Computed values

| Compound | Space group | System | Method | Remark | ΔE_B(Ta 4f) relative to Ta_Hf (q = +1) [eV] |
|---|---|---|---|---|---|
| monoclinic hafnium oxide | P2₁/c | C–Ta complex (CO–TaHf), charge -1, on the O site with 4 Hf at 2.14 to 2.25 Å, atom: Ta with 1 C at 1.96 Å and 6 O at 2.02 to 2.28 Å, part of the defect | HSE06 ΔSCF on r2SCAN geometries | such values missed their lab check, which had only other elements; the frozen core may make Ta's shifts 10 to 20% too large | -2.25 |